## coherent, periodic multilayer of rock-salt-type MgO and ZnO with layers parallel to (110), 2 and 1 cation planes in turn, stress-free, space group Immm, pseudocubic axes a ≤ b, single domain at 0 K and fixed strain
LDA results
remark: not checked against measurements; r2SCAN+rVV10 misses the rise in permittivity seen in real (Be,Mg)O films
Tr(ε_static)/3: 12.9
static permittivity ε⊥ perpendicular to the layers: 12.2
static relative permittivity along the a axis: 13.0
b-axis static k value: 13.0
zero-frequency relative permittivity for E ∥ c: 12.7

## polar orthorhombic (Pca21) Hf0.5Zr0.5O2 with Ge on 3.12% of the cation sites and Ce on 3.12% of the cation sites, stress-free, one quasi-random Hf15Zr15GeCeO64 cell
PBEsol results
mean static dielectric constant at fixed strain: 24.9
clamped static relative permittivity along a (long axis): 21.5
constant-strain static dielectric constant, b-axis component: 27.2
static dielectric constant along the polar c axis at fixed strain: 26.1

## tetragonal (P42/nmc) ZrO2 with C on 1.56% of the anion sites and compensating vacancies on 1.56% of the O sites, stress-free, Zr32CO62 cell
LDA results
remark: the same calculation in r2SCAN+rVV10 missed its lab check
mean static dielectric constant at fixed strain: 38.7
lowest eigenvalue of the clamped static dielectric tensor: 21.3
median principal value of the static relative permittivity tensor, constant strain: 46.2
largest principal static relative permittivity ε^S: 48.7

## polar orthorhombic (Pca21) ZrO2 with C on 3.12% of the anion sites and compensating vacancies on 3.12% of the O sites, Zr32C2O60 supercell, cell shape and volume relaxed to zero stress
PBEsol results
mean static dielectric constant at fixed strain: 28.2
clamped static relative permittivity along a (long axis): 23.6
constant-strain static dielectric constant, b-axis component: 29.7
static dielectric constant along the polar c axis at fixed strain: 31.2

## polar orthorhombic (Pca21) Hf0.5Zr0.5O2 with Ba on 3.12% of the cation sites and Ta on 6.25% of the cation sites, stress-free, one quasi-random Zr15Hf14Ta2BaO64 cell
r²SCAN results
mean static dielectric constant at fixed strain: 25.5
clamped static relative permittivity along a (long axis): 22.1
constant-strain static dielectric constant, b-axis component: 28.5
static dielectric constant along the polar c axis at fixed strain: 26.1

## 8-formula-unit perovskite BaTiO3 cell containing 1 Zn and 2 Ta in place of Ti atoms, most stable configuration found, fully relaxed cell, monoclinic Cm, pseudocubic a ≤ b ≤ c, monodomain, constant strain, T = 0 K
PBEsol results
remark: the same calculation in r2SCAN+rVV10 missed its lab check; the cell is polar, so this may be a frozen ferroelectric's response
Tr(ε_static)/3: 68.6
static relative permittivity along the a axis: 76.0
b-axis static k value: 64.9
zero-frequency relative permittivity for E ∥ c: 64.9

## (Al, W) co-doped monoclinic HfO2 (P21/c) with 12.5% Al and 6.25% W on the cation sites, σ = 0, single SQS configuration, Hf26Al4W2O64
r2SCAN+rVV10 results
mean static dielectric constant at fixed strain: 19.2
lowest eigenvalue of the clamped static dielectric tensor: 14.8
median principal value of the static relative permittivity tensor, constant strain: 19.1
largest principal static relative permittivity ε^S: 23.6

## Hf0.5Zr0.5O2:(Y,Mo) in the polar Pca2₁ phase, on 12.5% and 6.25% of cation sites respectively, σ = 0, single SQS configuration, Hf13Zr13Y4Mo2O64
PBEsol results
mean static dielectric constant at fixed strain: 26.2
clamped static relative permittivity along a (long axis): 21.7
constant-strain static dielectric constant, b-axis component: 29.2
static dielectric constant along the polar c axis at fixed strain: 27.8

## scandium-doped Hf0.25Zr0.75O2, monoclinic P21/c polymorph, 12.5% cation-site substitution, 3.12% of O sites vacant as compensation, σ = 0, single SQS configuration, Zr21Hf7Sc4O62
LDA results
mean static dielectric constant at fixed strain: 18.2
lowest eigenvalue of the clamped static dielectric tensor: 15.6
median principal value of the static relative permittivity tensor, constant strain: 19.0
largest principal static relative permittivity ε^S: 20.0

## tetragonal P42/nmc Hf0.5Zr0.5O2 with C occupying 3.12% of anion sites and compensating V_O on 3.12% of O sites, σ = 0, single SQS configuration, Hf16Zr16C2O60
PBEsol results
remark: the same calculation in r2SCAN+rVV10 missed its lab check
mean static dielectric constant at fixed strain: 45.3
lowest eigenvalue of the clamped static dielectric tensor: 21.8
median principal value of the static relative permittivity tensor, constant strain: 51.3
largest principal static relative permittivity ε^S: 62.8

## (La, V) co-doped monoclinic HfO2 (P21/c) with 3.12% La and 3.12% V on the cation sites, σ = 0, single SQS configuration, Hf30LaVO64
LDA results
mean static dielectric constant at fixed strain: 19.2
lowest eigenvalue of the clamped static dielectric tensor: 15.3
median principal value of the static relative permittivity tensor, constant strain: 20.2
largest principal static relative permittivity ε^S: 22.1

## (Na, Nb) co-substituted perovskite CaTiO3 (2 Na on Ca sites and 2 Nb on Ti sites per 8 formula units), single SQS realization, relaxed to zero stress then held at constant strain, P1 symmetry, a ≤ b ≤ c in the pseudocubic frame, monodomain state at 0 K
r2SCAN+rVV10 with PBEsol's Born charges and ε∞ results
remark: this method missed its lab check; the perovskite cell's tilts and polarity may come from its cation order; the cell is polar, so this may be a frozen ferroelectric's response; its force constants are noisier than usual; r2SCAN+rVV10 overestimates undoped CaTiO3's permittivity
Tr(ε_static)/3: 143
static relative permittivity along the a axis: 198
b-axis static k value: 160
zero-frequency relative permittivity for E ∥ c: 71.9

## tetragonal P42/nmc Hf0.5Zr0.5O2 with Ge and Ce substituting 6.25% and 6.25% of the cations, respectively, σ = 0, single SQS configuration, Hf14Zr14Ge2Ce2O64
HSE06 results
remark: the same calculation in r2SCAN+rVV10 missed its lab check; functionals disagree widely
mean static dielectric constant at fixed strain: 32.4
lowest eigenvalue of the clamped static dielectric tensor: 29.9
median principal value of the static relative permittivity tensor, constant strain: 30.2
largest principal static relative permittivity ε^S: 37.1

## tetragonal (P42/nmc) Hf0.5Zr0.5O2 with N on 3.12% of the anion sites and compensating vacancies on 1.56% of the O sites, clamped to the polar phase's (001) plane at -2% biaxial strain, in its own lowest orientation, one quasi-random Hf16Zr16O61N2 cell
LDA results
remark: the same calculation in r2SCAN+rVV10 missed its lab check
mean static dielectric constant at fixed strain: 35.7
clamped out-of-plane static dielectric constant with the c axis lying in the film plane: 46.1
lowest eigenvalue of the clamped static dielectric tensor: 20.6
median principal value of the static relative permittivity tensor, constant strain: 38.7
largest principal static relative permittivity ε^S: 47.7

## perovskite CaTiO3 with 2 substitutional Gd_Ca and 1 V_Ca in 8 formula units, most stable configuration found, fully relaxed, Pm symmetry, pseudocubic a ≤ b ≤ c, clamped single-domain values at 0 K
r2SCAN+rVV10 with PBEsol's Born charges and ε∞ results
remark: this method missed its lab check; the perovskite cell's tilts and polarity may come from its cation order; the cell is polar, so this may be a frozen ferroelectric's response; r2SCAN+rVV10 overestimates undoped CaTiO3's permittivity
Tr(ε_static)/3: 90.4
static relative permittivity along the a axis: 103
b-axis static k value: 107
zero-frequency relative permittivity for E ∥ c: 60.5

## BaZrO3 (perovskite, 8 f.u. cell, 4 Sn in place of Zr), 1 SQS cell, unstressed, sp. gr. P2/m, apc ≤ bpc ≤ cpc, monodomain, 0 K, const. strain
PBEsol results
remark: the same calculation in r2SCAN+rVV10 missed its lab check; its symmetry isn't settled
Tr(ε_static)/3: 31.6
static relative permittivity along the a axis: 31.4
b-axis static k value: 32.2
zero-frequency relative permittivity for E ∥ c: 31.1

## magnesium-doped Hf0.75Zr0.25O2, monoclinic P21/c polymorph, 6.25% cation-site substitution, 3.12% of O sites vacant as compensation, σ = 0, single SQS configuration, Hf23Zr7Mg2O62
LDA results
mean static dielectric constant at fixed strain: 17.1
lowest eigenvalue of the clamped static dielectric tensor: 14.7
median principal value of the static relative permittivity tensor, constant strain: 17.7
largest principal static relative permittivity ε^S: 18.8

## monoclinic (P21/c) HfO2 with Mg on 6.25% of the cation sites and Nb on 12.5% of the cation sites, stress-free, one quasi-random Hf26Nb4Mg2O64 cell
r²SCAN results
mean static dielectric constant at fixed strain: 19.1
lowest eigenvalue of the clamped static dielectric tensor: 15.7
median principal value of the static relative permittivity tensor, constant strain: 19.9
largest principal static relative permittivity ε^S: 21.9

## rutile TiO2 with 1 Ti replaced by Dy and 1 O by F in a supercell of 16 formula units, single-domain Cm phase, lowest-energy configuration sampled, clamped at its stress-free lattice, 0 K, parent rutile axes ordered a ≤ b
PBEsol results
remark: the same calculation in r2SCAN+rVV10 missed its lab check; the rutile cell can't hold a distortion that may lower it; the cell is polar, so this may be a frozen ferroelectric's response; undoped rutile TiO2 comes out much too soft
Tr(ε_static)/3: 216
static relative permittivity along the a axis: 174
b-axis static k value: 178
zero-frequency relative permittivity for E ∥ c: 297

## HfO2:(Sc,W) in the polar Pca2₁ phase, on 12.5% and 6.25% of cation sites respectively, σ = 0, single SQS configuration, Hf26Sc4W2O64
PBEsol results
mean static dielectric constant at fixed strain: 24.0
clamped static relative permittivity along a (long axis): 20.7
constant-strain static dielectric constant, b-axis component: 26.7
static dielectric constant along the polar c axis at fixed strain: 24.5

## 12.5 cat.% La-doped monoclinic (P21/c) HfO2 with charge-compensating vacancies on 3.12% of the oxygen sites and the dopants filling consecutive cation planes perpendicular to the c axis of the polar phase, Hf28La4O62 supercell, cell shape and volume relaxed to zero stress
LDA results
mean static dielectric constant at fixed strain: 19.5
lowest eigenvalue of the clamped static dielectric tensor: 16.6
median principal value of the static relative permittivity tensor, constant strain: 20.2
largest principal static relative permittivity ε^S: 21.6

## monoclinic (P21/c) ZrO2 where Y and Gd occupy 3.12% and 3.12% of the cation sites and compensating vacancies occupy 1.56% of the O sites, σ = 0, single SQS configuration, Zr30YGdO63
PBEsol results
mean static dielectric constant at fixed strain: 20.3
lowest eigenvalue of the clamped static dielectric tensor: 17.1
median principal value of the static relative permittivity tensor, constant strain: 20.9
largest principal static relative permittivity ε^S: 22.8

## Ruddlesden-Popper phase Sr4Ti3O10, (001) film clamped to the lattice of LaNiO3, space group Cmce, the ideal Ruddlesden-Popper cell's axes a ≤ b, single domain at 0 K and fixed strain
r2SCAN+rVV10 with PBEsol's Born charges and ε∞ results
remark: this method missed its lab check; the Ruddlesden-Popper cell can't hold tilts that may lower it
Tr(ε_static)/3: 67.4
total (electronic + ionic) out-of-plane dielectric constant: 53.5
static relative permittivity along the a axis: 74.4
b-axis static k value: 74.4
zero-frequency relative permittivity for E ∥ c: 53.5

## P21/c monoclinic phase of Hf0.5Zr0.5O2 with Ti dopants occupying 12.5% of cation sites, polar-phase (111) in-plane lattice, ε∥ = -2%, this phase in its lowest-energy epitaxial orientation, single quasirandom Hf14Zr14Ti4O64 supercell
LDA results
remark: not checked against measurements; the monoclinic phase is strongly distorted
mean static dielectric constant at fixed strain: 25.5
static relative permittivity perpendicular to the film, strain fixed, long axis ~55° and twofold axis ~55° from the normal, normal in its acute angle: 24.7
mean optical dielectric constant: 5.39
lowest eigenvalue of the clamped static dielectric tensor: 16.8
median principal value of the static relative permittivity tensor, constant strain: 23.7
largest principal static relative permittivity ε^S: 36.0

## HfO2:(Ba,W) in the polar Pca2₁ phase, on 3.12% and 3.12% of cation sites respectively, σ = 0, single SQS configuration, Hf30BaWO64
PBEsol results
mean static dielectric constant at fixed strain: 24.5
clamped static relative permittivity along a (long axis): 21.6
constant-strain static dielectric constant, b-axis component: 27.4
static dielectric constant along the polar c axis at fixed strain: 24.5

## Gd-doped tetragonal (P42/nmc) HfO2 with Gd on 12.5% of cation sites and compensating vacancies on 3.12% of O sites, polar-phase (111) in-plane lattice, ε∥ = 0%, this phase in its lowest-energy epitaxial orientation, single quasirandom Hf28Gd4O62 supercell
r2SCAN+rVV10 results
remark: this method missed its lab check; the tetragonal cell is distorted, and is tetragonal only on average
mean static dielectric constant at fixed strain: 35.0
clamped static out-of-plane κ for a fourfold axis about 55° to the film normal: 30.3
lowest eigenvalue of the clamped static dielectric tensor: 27.8
median principal value of the static relative permittivity tensor, constant strain: 34.5
largest principal static relative permittivity ε^S: 42.6

## coherent, periodic (001) multilayer of perovskite-phase SrTiO3 and SrHfO3, alternating 3 and 1 cation layers, stress-free, SG Pc (No. 7), pseudocubic a ≤ b, single-domain, T = 0 K, clamped lattice
LDA results
remark: the same calculation in r2SCAN+rVV10 missed its lab check; functionals disagree on how polar it is; the cell is polar, so this may be a frozen ferroelectric's response; omits the quantum motion that keeps real SrTiO3 non-polar
Tr(ε_static)/3: 178
static permittivity ε⊥ perpendicular to the layers: 88.0
static relative permittivity along the a axis: 223
b-axis static k value: 223
zero-frequency relative permittivity for E ∥ c: 88.0

## polar orthorhombic (Pca21) Hf0.25Zr0.75O2 with La on 6.25% of the cation sites and compensating vacancies on 1.56% of the O sites, stress-free, one quasi-random Zr23Hf7La2O63 cell
r²SCAN results
mean static dielectric constant at fixed strain: 26.0
clamped static relative permittivity along a (long axis): 22.6
constant-strain static dielectric constant, b-axis component: 27.1
static dielectric constant along the polar c axis at fixed strain: 28.2

## HfO2, tetragonal, S.G. P42/nmc, 12.5% of cation sites occupied by Ce, polar-phase (001) in-plane lattice, ε∥ = -2%, this phase in its lowest-energy epitaxial orientation, single quasirandom Hf28Ce4O64 supercell
r2SCAN+rVV10 results
remark: this method missed its lab check; the tetragonal cell is distorted, and is tetragonal only on average; the cell is held, and may deform if free
mean static dielectric constant at fixed strain: 35.2
static dielectric constant ε33 along the film normal (fixed strain, 4-fold axis along the normal): 20.1
lowest eigenvalue of the clamped static dielectric tensor: 20.0
median principal value of the static relative permittivity tensor, constant strain: 35.3
largest principal static relative permittivity ε^S: 50.2

## Hf0.25Zr0.75O2 (Pca2₁) doped with Ti at 3.12% of the cation sublattice, σ = 0, single SQS configuration, Zr24Hf7TiO64
PBEsol results
mean static dielectric constant at fixed strain: 26.6
clamped static relative permittivity along a (long axis): 23.0
constant-strain static dielectric constant, b-axis component: 29.4
static dielectric constant along the polar c axis at fixed strain: 27.5

## 6.25 cat.% La-doped monoclinic (P21/c) HfO2 with charge-compensating vacancies on 1.56% of the oxygen sites and the dopants filling consecutive cation planes perpendicular to the c axis of the polar phase, Hf30La2O63 supercell, cell shape and volume relaxed to zero stress
LDA results
mean static dielectric constant at fixed strain: 17.9
lowest eigenvalue of the clamped static dielectric tensor: 14.9
median principal value of the static relative permittivity tensor, constant strain: 18.6
largest principal static relative permittivity ε^S: 20.3

## (Zn, La) co-substituted perovskite BaZrO3 (1 Zn on Zr sites and 2 La on Ba sites per 8 formula units), most stable configuration found, fully relaxed, P1 symmetry, pseudocubic a ≤ b ≤ c, clamped single-domain values at 0 K
LDA results
remark: the same calculation in r2SCAN+rVV10 missed its lab check; the cell is polar, so this may be a frozen ferroelectric's response
Tr(ε_static)/3: 40.4
static relative permittivity along the a axis: 37.2
b-axis static k value: 44.2
zero-frequency relative permittivity for E ∥ c: 39.8